Computed values

With r2SCAN+rVV10, we obtain for V2O5(001) [P21/m] on MgGeAs2(100) [I-42d] a work of separation of 1.06 J/m², a shortest distance across of 1.94 Å and an interface dipole of 2.69 eV. With r2SCAN+rVV10, we obtain for F-43m CdS(110) on Fd-3m CoCr2O4(110) a work of separation of 1.43 J/m², a shortest distance across of 2.25 Å and an interface dipole of -0.28 eV.